Calculated properties

Crystal	System	Method	Remark	Mean reaction energy of the molecules added between 0 and 0.8 per nm² [eV]
Si0.5Ge0.5(100), with OH on each dimer's Si and H on its Ge, on alternate sides of the row	inhibitor layer of (dimethylamino)trimethylsilane (bound by SiMe3(NMe2) + H* → SiC3H9* + C2H7N), 1.22 nm² cell	r2SCAN+rVV10	this method missed its lab check on layers' densities and losses	-1.09